Calculated properties

- Ba2PdO3 in Immm: r2SCAN electron band mass 0.46 mₑ
- LuCu₂Se₂I in R3m, no. 160: r2SCAN electron band mass 0.65 mₑ
- NaGe₂H₂(OH) in P3̄m1, no. 164: r²SCAN+rVV10 electron band mass 0.10 mₑ
- Tl₃NbS₄ in I4̄3m, no. 217: r²SCAN+rVV10 electron band mass 1.71 mₑ
- gallium sesquisulfide in R3̄m, no. 166: r²SCAN+rVV10 electron band mass 0.26 mₑ
- Zn₂SeBr₂ in P4̄m2, no. 115: r2SCAN electron band mass 0.25 mₑ
- grumiplucite (Bi₂HgS₄): r²SCAN+D4 electron band mass 0.31 mₑ
- Cu3Sn4Se2I7 in P3m1: r2SCAN electron band mass 0.61 mₑ
- TlFeS2 in C2/m: r²SCAN+rVV10 electron band mass 3.09 mₑ
- Li₂HfN₂ in P3̄m1, no. 164: r2SCAN electron band mass 0.74 mₑ
- Pb₂ThO₄ in I4/mmm, no. 139: r2SCAN electron band mass 0.33 mₑ
- Li₃MnCuAs₂ in Pmm2, no. 25: r2SCAN electron band mass 1.53 mₑ